DFT results

Task: estimate the DFT (r2SCAN) result for LuScCu2O2Se2 in P4mm (remark: doubtful).
Answer: hole effective mass m_h* harmonically averaged over directions 0.604 m₀

Q: What does HSEsol+SOC give for CaGeF₆ in R3̄ (remark: doubtful)?
A: The hole effective mass m_h* harmonically averaged over directions is 7.417 m₀.

Task: estimate the DFT (PBEsol) result for InCuHfSe₃ in Cmcm (remark: doubtful: the gap is so narrow that the bands may be inverted).
Answer: hole effective mass m_h* harmonically averaged over directions 0.172 m₀

Q: What does DFT (r2SCAN) give for Mg3BeO4 in Cm?
A: The hole effective mass m_h* harmonically averaged over directions is 1.213 m₀.

Task: estimate the r2SCAN+D3(BJ) result for BaOBr in C2/m (remark: doubtful).
Answer: hole effective mass m_h* harmonically averaged over directions 5.559 m₀

Task: estimate the rVV10 result for HgAlSI in P3m1.
Answer: hole effective mass m_h* harmonically averaged over directions 0.548 m₀, Hill-averaged shear modulus G_H 11.82 GPa, E_VRH 30.48 GPa, stiffness matrix element C11 68.44 GPa and stiffness matrix element C12 21.22 GPa

Q: What does GLLB-SC give for BaPbC4N4S4 in C2 (remark: doubtful)?
A: The hole effective mass m_h* harmonically averaged over directions is 1.311 m₀.

Q: What does MS2 give for RbYSeTe in R3m?
A: The hole effective mass m_h* harmonically averaged over directions is 0.439 m₀.

Q: What does DFT-LDA give for Cs₂PdH₂ in I4/mmm?
A: The hole effective mass m_h* harmonically averaged over directions is 0.911 m₀.

Q: What does DFT (r2SCAN) give for Lu3CuO6 in P-1 (remark: doubtful)?
A: The hole effective mass m_h* harmonically averaged over directions is 1.327 m₀.

Task: estimate the WC result for LiScSe₂ in P3̄m1.
Answer: hole effective mass m_h* harmonically averaged over directions 0.358 m₀

Q: What does MGGAC give for CaAsH in P2₁/m?
A: The hole effective mass m_h* harmonically averaged over directions is 0.335 m₀.

Q: What does DFT-LDA give for Sr₂MgPbS₄ in P2/m?
A: The hole effective mass m_h* harmonically averaged over directions is 0.527 m₀.

Task: estimate the DFT (PBEsol) result for InGaB2N4 in I-42m.
Answer: hole effective mass m_h* harmonically averaged over directions 0.464 m₀, Hill-averaged shear modulus G_H 139.6 GPa, E_VRH 350.7 GPa, stiffness matrix element C11 354.1 GPa and stiffness matrix element C12 169.3 GPa

Task: estimate the HLE17 result for GaAl4N2P3 in I-4m2 (remark: doubtful).
Answer: hole effective mass m_h* harmonically averaged over directions 0.400 m₀

Task: estimate the DFT (r2SCAN) result for Cd₃Zn₂STe₄ in Imm2.
Answer: hole effective mass m_h* harmonically averaged over directions 0.259 m₀